First-principles data

| compound | symmetry | method | rigidity modulus [GPa] | Young's modulus [GPa] |
|---|---|---|---|---|
| PdPtS<sub>2</sub> | Pmmm | r2SCAN | 28 | 79 |
| W<sub>3</sub>O<sub>8</sub> | P2<sub>1</sub> | r2SCAN+U | 34 | 92 |
| Ca<sub>3</sub>FeSb | Pm-3m | r2SCAN | 18 | 45 |
| Si7C8P | F-43m | r2SCAN | 177 | 422 |